Calculated properties

We ran DFT (r2SCAN) on the (110) face of Cs3AuPb4 (space group Pmmn, no. 59) and found that its surface formation energy is 0.17 J m⁻². When the (110) surface of YAu2 (space group I4/mmm) is calculated with DFT (r2SCAN), the surface formation energy is 1.00 J m⁻². When the (100) face of BaSiTe3 (space group P-1, no. 2) is calculated with r²SCAN+rVV10, the surface formation energy is 0.22 J m⁻². When the (011) face of C6H14N4 (space group P21/c, no. 14) is calculated with r²SCAN+rVV10, the surface formation energy is 0.15 J m⁻². We ran DFT (r2SCAN) on the (110) face of Ca2Pt2Ge (space group C2/c, no. 15) and found that its surface formation energy is 1.00 J m⁻². We ran DFT (r2SCAN) on the (001) surface of Ta4NiGa (space group P4/nbm) (another cut, no spin) and found that its surface formation energy is 2.71 J m⁻². We ran DFT (r2SCAN) on the (100) surface of TaCu3 (space group Fm-3m) and found that its surface formation energy is 2.27 J m⁻². We ran DFT (r2SCAN) on the (210) face of magnesium scandium sulfide (space group Fd-3m, no. 227) and found that its surface formation energy is 0.82 J m⁻².